{"formula": "Hf(NMe2)4 adsorbed on bare θ-TaN(0001), ending in Ta", "case": "coverage 1.12 per nm², intact", "xc": "vdW-DF2", "remark": "the surface is metastable, as it has a lower form; at best metastable, as a reacted form is lower in r2SCAN+rVV10", "min. d(N–Ta), adsorbate N to surface Ta [angstrom]": 2.44}
{"formula": "NH2 on clean Ta(110)", "case": "coverage 0.81 per nm², intact", "xc": "RPBE", "min. d(N–Ta), adsorbate N to surface Ta [angstrom]": 2.28}
{"formula": "CH3NH2 on Si-terminated TaSi2(10-12)", "xc": "rev-vdW-DF2", "minimum bond length from adsorbed-species nitrogen to surface tantalum [angstrom]": 2.38, "C-H bond length of the adsorbed species [angstrom]": 1.10, "C-N bond length of the adsorbed species [angstrom]": 1.48, "r_max(N–H), adsorbate-internal bonds [angstrom]": 1.03}
{"formula": "NH3 adsorbed on amorphous Ta2O5 with 4.7 OH per nm²", "case": "coverage 0.79 per nm², intact", "xc": "r2SCAN+rVV10", "remark": "one small patch, and a learned potential made the glass; the surface is metastable, as it has a lower form", "min. d(N–Ta), adsorbate N to surface Ta [angstrom]": 2.36, "largest change in N-H bond length on adsorption [angstrom]": 0.004}